DFT results

Within r²SCAN, trigonal Rb3Gd(BO3)2 (P-3m1) is found to have an electron mass (in the ab plane) of 0.66 m_e and an electron mass (along c) of 0.41 m_e.
C8H12N2O3 (P21) was studied in r²SCAN+rVV10, where its energy above hull equals 180 meV/atom, its cohesive energy equals 4.64 eV/atom and its density equals 1.62 g/cm³.